Simulation summary

Q: What does mBEEF give for orthorhombic ordered K0.5Li0.5Br in Cmcm (remark: doubtful: it includes the strain energy of another functional's geometry)?
A: The formation energy is -1.94 eV per atom.

Task: estimate the PET-MAD-S 1.6 (machine-learned potential) result for Sc5GeTe5 in C2/m.
Answer: lowest optical phonon at the zone centre (negative if imaginary) 49.03 cm⁻¹

Q: What does r²SCAN give for monoclinic ordered NaSbSe0.5S1.5 in Pm?
A: The mean electron effective mass is 0.26 electron masses.

Task: estimate the HSEsol result for the (11-20) surface of MgAs2O6 in P-31m (9.6 Å film).
Answer: ionization potential 8.93 eV

Task: estimate the HISS result for the neutral H interstitial in rhombohedral Zr5C3N2 in R-3m (40-atom supercell).
Answer: density of states within about 0.4 eV of the Fermi level 0.182 states/eV per atom

Q: What does B1WC give for trigonal ordered Ga0.875Al0.125Se0.875S0.125 in P3m1?
A: The computed widest gap near the Fermi level is 1.788 eV and the computed gap between filled and empty levels is 1.788 eV.

Q: What does r²SCAN give for a neutral missing Ba atom in hexagonal LiBaSb in P6_3/mmc (24-atom supercell) (remark: doubtful)?
A: The net spin moment of the cell is 0.220 μB and the largest spin moment on one atom is 0.026 μB.

Q: What does PBEsol give for the rhombohedral ordered Ba0.5Sr0.5Te(11-20) surface in R-3m (slab thickness = 9.6 Å)?
A: The electron affinity is 2.62 eV.

Q: What does r²SCAN give for neutral antisite Sc on the Zn sublattice in hexagonal Sc2HfZn6 in P6/mmm (27-atom supercell)?
A: The density of states within about 0.4 eV of the Fermi level is 0.553 states/eV per atom.

Q: What does HSEsol give for Cd substituting for Bi in LaNiBi in P63/mmc (1 in 12)?
A: The density of states within about 0.4 eV of the Fermi level is 0.346 states/eV per atom.

Q: What does TM give for a B substitutional on O in tetragonal La2BiO2 in I4/mmm (dopant: B, 25%)?
A: The density of states within about 0.4 eV of the Fermi level is 0.318 states/eV per atom.

Q: What does HSE06 give for a neutral missing Pt atom (8-fold site) in rhombohedral Sc4Pt3Ga in R-3m (32-atom supercell)?
A: The density of states within about 0.4 eV of the Fermi level is 0.441 states/eV per atom.

Q: What does rVV10 give for FeNb2S6 in C2/m?
A: The lowest optical phonon at the zone centre (negative if imaginary) is -42.32 cm⁻¹.

Q: What does r²SCAN give for orthorhombic Sc6Ru4Ir in Imm2?
A: The density of states within about 0.4 eV of the Fermi level is 0.585 states/eV per atom, the shear modulus (Hill average) is 42.05 GPa, the Young's modulus (Hill average) is 113.7 GPa, the energy of mixing from Sc6Ir5 and Sc6Ru5 in the Immm structure is 1.688 meV/atom, the Poisson's ratio (Hill average) is 0.352 and the longitudinal speed of sound in a polycrystal is 4.987 km/s.

Q: What does PBEsol give for orthorhombic Au13Cu3 in Amm2?
A: The density of states within about 0.4 eV of the Fermi level is 0.281 states/eV per atom.

Task: estimate the r²SCAN result for the tetragonal TaVGe(100) surface in P4/nmm (slab thickness = 7.1 Å).
Answer: surface energy 2.55 J/m²